Simulation summary

C12H12AgNO3S [P21] by r2SCAN+rVV10 → occupation n_2p per N atom 3.6, occupied N 2p band centre relative to the VBM -5.07 eV, occupation n_1s per H atom 0.7, occupied H 1s band centre relative to the VBM -6.05 eV, occupation n_3p per S atom 1.4, occupied S 3p band centre relative to the VBM -7.06 eV